Simulation summary

Task: estimate the r²SCAN result for YCa<sub>3</sub>Si<sub>4</sub> [Pmm2, No. 25].
Answer: ratio of the second-greatest to the greatest of the three principal plasma energies 0.49, share of sunlight that a flat surface absorbs 59 %, transmittance of daylight through a film 10 nm thick 35 %, plasmonic quality −ε1/ε2 at 300 nm 0.08, reflectance at 300 nm 45 % and contrast of the reflectance between polarisations at 300 nm 16 points

Task: estimate the r²SCAN result for AlZn [R-3m, No. 166].
Answer: ratio of the second-greatest to the greatest of the three principal plasma energies 0.91, share of sunlight that a flat surface absorbs 13 %, transmittance of daylight through a film 10 nm thick 8 %, plasmonic quality −ε1/ε2 at 633 nm 1.23, reflectance at 633 nm 84 % and contrast of the reflectance between polarisations at 633 nm 4 points

Q: What does r²SCAN give for NbMg<sub>3</sub>N<sub>3</sub>F [R3m, No. 160] (remark: only rough, in a semimetal)?
A: The ratio of the second-greatest to the greatest of the three principal plasma energies is 0.91.

Task: estimate the r²SCAN result for Ti<sub>2</sub>O<sub>2</sub>N [Pmmn, No. 59].
Answer: ratio of the second-greatest to the greatest of the three principal plasma energies 0.97, share of sunlight that a flat surface absorbs 62 %, transmittance of daylight through a film 200 nm thick 2 %, plasmonic quality −ε1/ε2 at 555 nm 0.00, reflectance at 555 nm 20 % and contrast of the reflectance between polarisations at 555 nm 17 points

Q: What does r²SCAN give for Al<sub>4</sub>La<sub>3</sub>O<sub>7</sub> [I4/mmm, No. 139]?
A: The ratio of the second-greatest to the greatest of the three principal plasma energies is 1, the share of sunlight that a flat surface absorbs is 55 %, the transmittance of daylight through a film 200 nm thick is 1 %, the plasmonic quality −ε1/ε2 at 555 nm is 0.00, the reflectance at 555 nm is 29 % and the contrast of the reflectance between polarisations at 555 nm is 8 points.

Q: What does r²SCAN give for MgIn [P4/mmm]?
A: The ratio of the second-greatest to the greatest of the three principal plasma energies is 1, the share of sunlight that a flat surface absorbs is 16 %, the transmittance of daylight through a film 10 nm thick is 12 %, the plasmonic quality −ε1/ε2 at 633 nm is 0.81, the reflectance at 633 nm is 81 % and the contrast of the reflectance between polarisations at 633 nm is 15 points.

Task: estimate the r²SCAN result for PdBa [P6<sub>3</sub>/mmc, No. 194].
Answer: ratio of the second-greatest to the greatest of the three principal plasma energies 1, share of sunlight that a flat surface absorbs 56 %, transmittance of daylight through a film 10 nm thick 45 %, plasmonic quality −ε1/ε2 at 633 nm 0.00, reflectance at 633 nm 43 % and contrast of the reflectance between polarisations at 633 nm 24 points

Task: estimate the r2SCAN+rVV10 result for InBi9Sb2 [P-3m1].
Answer: ratio of the second-greatest to the greatest of the three principal plasma energies 0.94, share of sunlight that a flat surface absorbs 4 %, transmittance of daylight through a film 10 nm thick 25 %, plasmonic quality −ε1/ε2 at 633 nm 8.04, reflectance at 633 nm 96 % and contrast of the reflectance between polarisations at 633 nm 1 points